We ran r²SCAN+rVV10 on the reaction Hf(NEtMe)4 → C12H31HfN4* + H* (by C-H scission; Hf(NEtMe)4 = tetrakis(ethylmethylamido)hafnium) at a full inhibitor layer of (dimethylamino)trimethylsilane (bound by SiMe3(NMe2) → SiC5H14N* + ½ H2; 1.9 per nm²) on bare Ru(0001) (1.57 nm² cell) (remark: an unconfirmed saddle; the inhibitors move aside, over an unknown barrier) and found that its reacting C-H distance at the transition state is 1.53 Å, its reacting H-Ru distance at the transition state is 3.22 Å and its reacting C-Ru distance at the transition state is 2.28 Å. When the reaction Hf(NMe2)4 → C8H23HfN4* + H* (by C-H scission; Hf(NMe2)4 = tetrakis(dimethylamido)hafnium) at a full inhibitor layer of 3-hexyne (bound by hexyne → C6H9* + ½ H2; 2.7 per nm²) on bare (111) face of copper (1.48 nm² of surface per supercell) is calculated with r²SCAN+rVV10 (remark: an unconfirmed saddle; the inhibitors move aside, over an unknown barrier), the reacting C-H distance at the transition state is 2.15 Å, the reacting H-Cu distance at the transition state is 1.76 Å and the reacting C-Cu distance at the transition state is 3.07 Å. When the reaction Ru(tmm)(CO)3 → C7H5O3Ru* + H* (by C-H scission; Ru(tmm)(CO)3 = tricarbonyl(trimethylenemethane)ruthenium) at a full inhibitor layer of aniline (bound by aniline → C6H6N* + ½ H2; 2.0 per nm²), less one molecule per cell, on bare (110) face of tungsten (1.48 nm² of surface per supercell) is calculated with r²SCAN+rVV10, the reacting C-H distance at the transition state is 1.60 Å, the reacting H-W distance at the transition state is 1.79 Å and the reacting C-W distance at the transition state is 2.28 Å. We ran r²SCAN+rVV10 on the reaction GaMe3 → C3H8Ga* + H* (by C-H scission; GaMe3 = trimethylgallium) at a full inhibitor layer of (dimethylamino)trimethylsilane (bound by SiMe3(NMe2) → SiC5H14N* + ½ H2; 2.0 per nm²) on bare Mo(110) (1.54 nm² cell) (remark: other bonds change too; the inhibitors move aside, over an unknown barrier) and found that its reacting C-H distance at the transition state is 1.49 Å, its reacting H-Mo distance at the transition state is 2.13 Å and its reacting C-Mo distance at the transition state is 2.20 Å.